DFT results

[SevenNet-l3i5 (machine-learned potential)] tetragonal CuSr2O2ClI(100) surface (space group I4mm), slab thickness = 5.9 Å: specific surface energy = 0.71 J m⁻²
[HSE06] hexagonal Ag3Au2La3(10-10) surface (space group P-62m), slab thickness = 6.4 Å (remark: doubtful: it includes the strain energy of another functional's geometry): specific surface energy = 1.07 J m⁻²
[r2SCAN+D4] trigonal ordered Mg0.25Cd0.75Se0.25Te0.75(11-20) surface (space group P3m1), slab thickness = 11.3 Å (remark: doubtful: it includes the strain energy of another functional's geometry): specific surface energy = 0.34 J m⁻²
[PBEsol] tetragonal NaCsPo(100) surface (space group P4/nmm), slab thickness = 8.0 Å: specific surface energy = 0.28 J m⁻²
[HSE06] trigonal Ti4Mg2CN(11-20) surface (space group P-3m1), slab thickness = 6.1 Å (remark: doubtful: it includes the strain energy of another functional's geometry): specific surface energy = 2.08 J m⁻²
[PET-OMat-S (machine-learned potential)] tetragonal FeMo2Ta3(110) surface (space group P4/mmm), slab thickness = 8.9 Å: specific surface energy = 2.54 J m⁻²
[HSE06] monoclinic Zn2Ag2TeO6(010) surface (space group C2/m), slab thickness = 4.6 Å: specific surface energy = 0.56 J m⁻²
[vdW-DF-C09] orthorhombic Al2GaCuIr2Ti3(010) surface (space group Amm2), slab thickness = 18.6 Å (remark: doubtful: it includes the strain energy of another functional's geometry): specific surface energy = 2.85 J m⁻²